First-principles data

## SbB5N6 in Cm
rev-vdW-DF2 results
volume: 11.4 Å³ per atom

## ordered RbCl0.5Br0.5 in P4/mmm
PET-OMAD-S (machine-learned potential) results
volume: 31.6 Å³ per atom

## Ta4N5 in I4/m
PBEsol results
volume: 11.0 Å³ per atom

## NbTiC2 in R-3m
PET-OMat-S (machine-learned potential) results
volume: 10.8 Å³ per atom